First-principles data

Task: estimate the G0W0 with the Bethe-Salpeter equation (from r2SCAN) result for SrB4O7 in C2.
Answer: G0W0-BSE energy of the first direct exciton 9.94 eV and computed exciton binding energy included in the optical gap 1.18 eV

Q: What does G0W0 with the Bethe-Salpeter equation (from r2SCAN) give for LiSi3BO8 in P1?
A: The G0W0-BSE energy of the first direct exciton is 8.46 eV and the computed exciton binding energy included in the optical gap is 0.62 eV.

Task: estimate the G0W0 with the Bethe-Salpeter equation (from r2SCAN) result for Li4OCl2 in I4/mmm.
Answer: G0W0-BSE energy of the first direct exciton 7.70 eV and computed exciton binding energy included in the optical gap 0.91 eV

Q: What does G0W0 with the Bethe-Salpeter equation (from r2SCAN) give for Ac2NI3 in C2/m?
A: The G0W0-BSE energy of the first direct exciton is 2.10 eV and the computed exciton binding energy included in the optical gap is 0.63 eV.